Computed values

Q: What does HSE06 (partly with r²SCAN force constants) + T-matrix and Boltzmann transport give for Ni on Al's site in wurtzite AlN (space group P63mc) (charge -1, 2 unpaired electrons, no free-carrier scattering, 1e20 defects/cm³, averaged over directions) (remark: the same calculation in r2SCAN missed its lab check on dopants that give free carriers; the defect's scattering is probably a little low; leaves out scattering by the defect's spin or reorientation; from a small supercell, whose images affect the defect strongly; the force constants are rough)?
A: The lattice thermal conductivity (LTC) at T = 200 K is 159 W m-1 K-1, the lattice thermal conductivity (LTC) at T = 400 K is 97.9 W m-1 K-1 and the lattice thermal conductivity (LTC) at T = 600 K is 71.9 W m-1 K-1.

Q: What does HSE06 (partly with r²SCAN force constants) + T-matrix and Boltzmann transport give for the cobalt interstitial (Co<sub>i</sub>) in 4H-SiC (space group P6<sub>3</sub>mc, #186) (4H polytype, charge +1, 2 unpaired electrons, no free-carrier scattering, 1e20 defects/cm³, averaged over directions) (remark: the same calculation in r2SCAN missed its lab check on dopants that give free carriers; the defect's scattering is probably a little low; leaves out scattering by the defect's spin or reorientation)?
A: The lattice thermal conductivity (LTC) at T = 200 K is 342 W m-1 K-1, the lattice thermal conductivity (LTC) at T = 400 K is 152 W m-1 K-1 and the lattice thermal conductivity (LTC) at T = 600 K is 103 W m-1 K-1.

Task: estimate the PBEsol (partly with r²SCAN force constants) + T-matrix and Boltzmann transport result for a titanium substitutional on gallium (Ti<sub>Ga</sub>) in GaAs (charge -1, 2 unpaired electrons, no free-carrier scattering, 1e20 defects/cm³) (remark: the same calculation in r2SCAN missed its lab check on dopants that give free carriers; the defect's scattering is probably a little low; leaves out scattering by the defect's spin or reorientation; from a small supercell, whose images affect the defect strongly; the force constants are rough; sensitive to a small gap between the defect's levels).
Answer: lattice thermal conductivity (LTC) at T = 200 K 31.6 W m-1 K-1, lattice thermal conductivity (LTC) at T = 400 K 17.2 W m-1 K-1 and lattice thermal conductivity (LTC) at T = 600 K 11.8 W m-1 K-1

Q: What does PBEsol (partly with r²SCAN force constants) + T-matrix and Boltzmann transport give for S on Ge's site in zinc-blende GeSi (space group F-43m) (ordered model, neutral, 1e20 defects/cm³) (remark: the same calculation in r2SCAN missed its lab check; rough, as its electronic state depends on the k-points; the real, disordered material conducts heat much less well; the force constants are rough)?
A: The lattice thermal conductivity (LTC) at T = 200 K is 34.9 W m-1 K-1, the lattice thermal conductivity (LTC) at T = 400 K is 22.5 W m-1 K-1 and the lattice thermal conductivity (LTC) at T = 600 K is 17.3 W m-1 K-1.

Q: What does r²SCAN + T-matrix and Boltzmann transport give for a barium substitutional on indium (Ba<sub>In</sub>) in InP (charge -1, no free-carrier scattering, 1e20 defects/cm³) (remark: this method missed its lab check on dopants that give free carriers; the defect's scattering is probably a little low; rough, as an atom is too loosely held to be harmonic; its structure depends on the supercell's size)?
A: The lattice thermal conductivity (LTC) at T = 200 K is 23.2 W m-1 K-1, the lattice thermal conductivity (LTC) at T = 400 K is 14.9 W m-1 K-1 and the lattice thermal conductivity (LTC) at T = 600 K is 11.0 W m-1 K-1.

Q: What does PBEsol (partly with r²SCAN force constants) + T-matrix and Boltzmann transport give for a chlorine substitutional on oxygen (Cl<sub>O</sub>) in rutile SnO<sub>2</sub> (charge +1, no free-carrier scattering, 1e20 defects/cm³, averaged over directions) (remark: the same calculation in r2SCAN missed its lab check on dopants that give free carriers; the defect's scattering is probably a little low)?
A: The lattice thermal conductivity (LTC) at T = 200 K is 47.3 W m-1 K-1, the lattice thermal conductivity (LTC) at T = 400 K is 23.2 W m-1 K-1 and the lattice thermal conductivity (LTC) at T = 600 K is 15.3 W m-1 K-1.